Computed values

With RPBE//rev-vdW-DF2, we obtain for Al(CH3CH(CH2)CH3)3 adsorbed on Al/Ni-terminated NiAl(110) precovered with 1.8 (Cp) per nm² (slab cell with a surface area of 1.64 nm²) (remark: the same calculation in rev-vdW-DF2 missed its lab check on clean surfaces; an adsorbed state may be short-lived) an adsorption energy E_ads (negative = bound) of 0.90 eV.
Calculations on a recoiling Si atom in Si (space group Fd-3m) (bonded to 4 Si, 144-atom cell at 0 K, kicked along [0.03 -1 0.37], 43° from pointing at a bonded neighbour, on a line that passes 1.2 Å from the Si atom 4.3 Å ahead, one trajectory after a recoil of 15.7 eV) with r2SCAN molecular dynamics yield a PKA displacement at t = 3.26 fs of 0.34 Å, a PKA displacement at t = 5.51 fs of 0.56 Å, a PKA displacement at t = 7.86 fs of 0.78 Å, a PKA displacement at t = 11.73 fs of 1.11 Å, a PKA displacement at t = 17.46 fs of 1.54 Å and a PKA displacement at t = 25.22 fs of 2.08 Å.